First-principles data

HISS+SOC run on W2Mo3S10 (Cm), sheet, 1 layer finished: IP = 6.3 eV
PBEsol+D3 run on Sb2Se2Te (#160), Ge substitutional on Se (6-fold site), 1/14 substitution finished: calculated energy gap between occupied and unoccupied states = 0.000 eV
HSE06 run on NaBaSrO6At (F-43m) finished: incompressibility = 81 GPa
mBEEF run on Pt2SeSO8 (#38) (remark: doubtful: it includes the strain energy of another functional's geometry) finished: energy of mixing ΔE_mix (reference states: PtSeO4 and PtSO4, both in space group Cmcm) = 0.722 meV/atom
SevenNet-0 (machine-learned potential) run on Mn2AlGa5 (#21) finished: E_f = -0.1 eV/atom
HSE06 run on TiSi4C5 (#44) finished: calculated widest band gap in the vicinity of the Fermi level = 2.063 eV, calculated energy gap between occupied and unoccupied states = 2.063 eV
AM05 run on Ti7VSi8 (#47) finished: N(E) within ~0.4 eV of EF = 0.642 states/eV per atom
r²SCAN run on Hf5NbRh4 (P4/mmm), (110) surface, 4.7 Å film finished: surface energy γ = 1.8 J/m²
OFR2 run on hexagonal-diamond Ge (P63/mmc), Pb substituting for Ge, 1 in 48 (remark: doubtful: it includes the strain energy of another functional's geometry) finished: substitution energy E_sub = 0.9 eV
GGA-PBEsol run on RuIrCo3, (010)-cut slab, thickness t ≈ 7 Å (ordered-cell indices), Rh substitution at the outermost Co sites finished: E_vac − EF = 5.3 eV
r²SCAN run on (110) Ti2MoFe surface (#123), 8.5 Å thick finished: N(E) within ~0.2 eV of EF = 1.181 states/eV per atom
MS1 run on CaY2Se4 (#74) (remark: doubtful: it includes the strain energy of another functional's geometry) finished: E_f = -2.1 eV/atom
GGA-PBEsol run on Rh2AlGaGe (Cm) finished: N(E) within ~0.4 eV of EF = 0.453 states/eV per atom, energy of mixing ΔE_mix (reference states: Rh2Ga2Ge and Rh2Al2Ge, both in space group P-3m1) = -1.245 meV/atom
GGA-PBEsol run on (110) Zr3FeN surface (#63), 12.5 Å thick finished: N(E) within ~0.2 eV of EF = 0.755 states/eV per atom
MS0 run on (010) AgTlS surface (#62), 4.3 Å thick finished: IP = 4.3 eV
GGA-PBEsol run on ZrTiSi2O8 (#8), Hf substitutional on Ti, 1/4 substitution finished: substitution energy E_sub = -1.3 eV
r²SCAN run on (11-20) ScCuOS surface (#166), 7.2 Å thick finished: CBM depth below vacuum = 3.8 eV
SCAN+rVV10 run on Sc3Si5 (#1), neutral Sc vacancy (8-fold site), Si-rich limit, 32-atom supercell (remark: doubtful: it includes the strain energy of another functional's geometry) finished: ΔEf = 2.1 eV
GGA-PBEsol run on ScTiNi (Pnma), Zr substituting for Sc, 1 in 8 finished: N(E) within ~0.4 eV of EF = 0.877 states/eV per atom
MACE-MPA-0 (machine-learned potential) run on K3InBr4 (#139), neutral In vacancy, pure-element reservoirs, 32-atom supercell finished: ΔEf = 0.5 eV
GGA-PBEsol run on Sc3Ga (Pm-3m) finished: N(E) within ~0.4 eV of EF = 1.302 states/eV per atom, VRH shear modulus G = 40.82 GPa, isotropic Young's modulus in the Voigt–Reuss–Hill (VRH) scheme = 102.3 GPa, second-order elastic constant C11 = 112.1 GPa, second-order elastic constant C12 = 47.40 GPa, second-order elastic constant C44 = 47.68 GPa
GGA-PBEsol run on Sc5Si3 (P63/mcm), neutral Sc vacancy (15-fold site), 32-atom cell, Si-rich finished: ΔEf = 2.3 eV
HSEsol run on Mg2AuAg, (110) film, about 9 Å thick, with Cd for the outermost Ag finished: calculated bandgap = 0.0 eV
GGA-PBEsol run on (100) MgPdAu6 surface (#139), 8.0 Å thick finished: E_vac − EF = 4.8 eV